First-principles data

Within SevenNet-0 (machine-learned potential), Mn3Ni3AsP2 (space group P-6) (+2.4% biaxial strain in the (0001) plane, other dimensions held) is found to have an energy relative to the unstrained cell of 12.76 meV/atom and a mean in-plane stress, positive in tension of 6.580 GPa.

zinc blende gallium bismide was studied in DFT-PBE, where its density equals 6.891 g/cm³, its mean distance to the nearest neighbour equals 2.794 Å, its lattice constant a equals 6.452 Å and its mean distance from the Bi site to its 4 nearest neighbours equals 2.794 Å.

Within DFT-PBEsol, alpha-quartz SiO2 (space group P3221) (+3.6% biaxial strain in the (0001) plane, other dimensions held) is found to have a static dielectric constant of 5. In experiments on unstrained SiO2 (hexagonal, P3121), the static permittivity is 4.5 (at 1 MHz).

A free-standing 2D crystal of zinc aluminum sulfide was studied in PBE+D3(BJ), where its mean distance to the nearest neighbour equals 2.268 Å, its height between the outermost atoms equals 9.045 Å, its lattice constant a equals 3.628 Å and its mean distance from the Al site to its first shell of neighbours equals 2.384 Å.